DFT results

Task: estimate the r²SCAN+SOC result for Ba(NH3)2Br2 in R-3m, no. 166.
Answer: Eg (r2SCAN+SOC) 4.94 eV

Task: estimate the r²SCAN+SOC result for NH4MgPO4·6H2O in Pmn21.
Answer: Eg (r2SCAN+SOC) 5.51 eV

Q: What does r²SCAN+SOC give for Ba3Ca3Cr2N8 in P212121, no. 19?
A: The Eg (r2SCAN+SOC) is 1.92 eV.

Task: estimate the r²SCAN+SOC result for Na3Y3TeS8 in R-3m, no. 166.
Answer: Eg (r2SCAN+SOC) 2.01 eV

Q: What does r²SCAN+SOC give for Ra3Sc2O5F2 in I4/mmm?
A: The Eg (r2SCAN+SOC) is 4.00 eV.

Q: What does r²SCAN+SOC give for C18H12Lu2O14 in P-1, no. 2?
A: The Eg (r2SCAN+SOC) is 3.29 eV.

Q: What does r²SCAN+SOC give for Ag2SnCl4 in I41/amd, no. 141?
A: The Eg (r2SCAN+SOC) is 2.23 eV.

Task: estimate the r²SCAN+SOC result for CsSrYBr6 in P-31c.
Answer: Eg (r2SCAN+SOC) 5.04 eV

Task: estimate the r²SCAN+SOC result for Ba2ZnMoN4 in Pmmn.
Answer: Eg (r2SCAN+SOC) 1.45 eV

Q: What does r²SCAN+SOC give for Tl2YInBr6 in R3?
A: The Eg (r2SCAN+SOC) is 2.69 eV.

Task: estimate the r²SCAN+SOC result for Ba5SiSb2 in Pnma.
Answer: Eg (r2SCAN+SOC) 0.72 eV

Task: estimate the r²SCAN+SOC result for KCaBr3 in Cmcm.
Answer: Eg (r2SCAN+SOC) 4.95 eV

Task: estimate the r²SCAN+SOC result for C12H5N5O2S6 in P-1, no. 2.
Answer: Eg (r2SCAN+SOC) 0.44 eV

Task: estimate the r²SCAN+SOC result for RbLiCrO4 in P63, no. 173.
Answer: Eg (r2SCAN+SOC) 3.26 eV

Q: What does r²SCAN+SOC give for C11H12N2O4S in P-1, no. 2?
A: The Eg (r2SCAN+SOC) is 2.91 eV.

Q: What does r²SCAN+SOC give for Rb3TaPo2S2 in Fmm2, no. 42?
A: The Eg (r2SCAN+SOC) is 1.46 eV.